[non-spin-polarized r2SCAN+rVV10//rev-vdW-DF2] the reaction CHNH2* → NH2* + CH* on Ru(0001) (remark: the same calculation in rev-vdW-DF2 missed its lab check; these minima needn't be the lowest): E_a (forward, from the last local minimum before the TS) = 0.880 eV, reverse barrier from the local minimum just after the transition state = 1.787 eV
[non-spin-polarized r2SCAN+rVV10//rev-vdW-DF2 in VASP] SiHCH3* → CH3* + SiH* on NiSi(111) (remark: the same calculation in rev-vdW-DF2 missed its lab check; these minima needn't be the lowest): E_a (forward, from the last local minimum before the TS) = 0.704 eV, reverse barrier from the local minimum just after the transition state = 0.741 eV
[non-spin-polarized r2SCAN+rVV10//rev-vdW-DF2] reaction Ni(tmeda)* → Ni(CH3N(CH2)CH2CH2N(CH3)CH3)* + H* on NiAl(110), tmeda: tetramethylethylenediamine (remark: the same calculation in rev-vdW-DF2 missed its lab check; these minima needn't be the lowest): E_a (forward, from the last local minimum before the TS) = 0.904 eV, reverse barrier from the local minimum just after the transition state = 0.186 eV
[non-spin-polarized r2SCAN+rVV10//rev-vdW-DF2] surface reaction SiCl2(CH3)2_ads → SiCl2CH3_ads + CH3_ads over W(110) (remark: the same calculation in rev-vdW-DF2 missed its lab check; these minima needn't be the lowest): E_a (forward, from the last local minimum before the TS) = 0.574 eV, reverse barrier from the local minimum just after the transition state = 1.373 eV
[non-spin-polarized r2SCAN+rVV10//rev-vdW-DF2] COH(ads) → OH(ads) + C(ads) on Rh(111) (remark: the same calculation in rev-vdW-DF2 missed its lab check; these minima needn't be the lowest): E_a (forward, from the last local minimum before the TS) = 1.697 eV, reverse barrier from the local minimum just after the transition state = 1.105 eV
[non-spin-polarized r2SCAN+rVV10//rev-vdW-DF2 in VASP] the reaction chain-C6* → CCCC* + C2* on Ir(211), chain-C6: a chain of bare carbon atoms (remark: the same calculation in rev-vdW-DF2 missed its lab check; these minima needn't be the lowest): E_a (forward, from the last local minimum before the TS) = 0.493 eV, reverse barrier from the local minimum just after the transition state = 1.458 eV
[non-spin-polarized r2SCAN+rVV10//rev-vdW-DF2] the reaction ring-C6* → chain-C6* on Al3Ti(110), chain-C6: a chain of bare carbon atoms, ring-C6: a ring of bare carbon atoms (remark: the same calculation in rev-vdW-DF2 missed its lab check; these minima needn't be the lowest): E_a (forward, from the last local minimum before the TS) = 0.802 eV, reverse barrier from the local minimum just after the transition state = 0.227 eV
[non-spin-polarized r2SCAN+rVV10//rev-vdW-DF2 in VASP] reaction SiF3CH3* → SiF2CH3* + F* on CsCl-type RuSi(110) (remark: the same calculation in rev-vdW-DF2 missed its lab check; these minima needn't be the lowest): E_a (forward, from the last local minimum before the TS) = 1.162 eV, reverse barrier from the local minimum just after the transition state = 0.243 eV
[non-spin-polarized r2SCAN+rVV10//rev-vdW-DF2 in VASP] reaction CH3CH* → CH3C* + H* on δ-Ni2Si(100) (remark: the same calculation in rev-vdW-DF2 missed its lab check; these minima needn't be the lowest): E_a (forward, from the last local minimum before the TS) = 0.396 eV, reverse barrier from the local minimum just after the transition state = 0.090 eV
[non-spin-polarized r2SCAN+rVV10//rev-vdW-DF2 in VASP] the reaction SiC* → C* + Si* on γ-TiAl(110) (remark: the same calculation in rev-vdW-DF2 missed its lab check; these minima needn't be the lowest): E_a (forward, from the last local minimum before the TS) = 0.739 eV, reverse barrier from the local minimum just after the transition state = 0.256 eV